DFT results

Within DFT-r2SCAN, interstitial F in diamond cubic Si (charge -1, Td symmetry, atom: the defect's F, with 10 Si as neighbours) (remark: may depend on the cell's size and k-points) is found to have an on-site force constant along the stiffest axis (all other atoms fixed) of 2.36 eV/Å², a middle eigenvalue of the on-site force-constant matrix with all other atoms held fixed of 2.31 eV/Å² and a smallest eigenvalue of the on-site force-constant matrix with all other atoms held fixed of 2.07 eV/Å².
Ga on Si's site next to interstitial O in 4H-SiC (P63mc) (4H polytype, charge +1, Cs symmetry, atom: the defect's O, with 1 C, 1 Si and 1 Ga as neighbours) was studied in DFT-r2SCAN, where its on-site force constant along the stiffest axis (all other atoms fixed) equals 55.0 eV/Å², its middle eigenvalue of the on-site force-constant matrix with all other atoms held fixed equals 15.9 eV/Å² and its smallest eigenvalue of the on-site force-constant matrix with all other atoms held fixed equals 4.27 eV/Å².
Within DFT-r2SCAN, C on O's site next to interstitial H in HfO2 (Pca21) (charge -3, at a 4-fold site of O, C1 symmetry, atom: the defect's H, with 3 Hf and 5 O as neighbours) is found to have an on-site force constant along the stiffest axis (all other atoms fixed) of 8.40 eV/Å², a middle eigenvalue of the on-site force-constant matrix with all other atoms held fixed of 5.91 eV/Å², a smallest eigenvalue of the on-site force-constant matrix with all other atoms held fixed of 4.01 eV/Å² and an E_ZP(H) − E_ZP(D) in the harmonic approximation of 68 meV.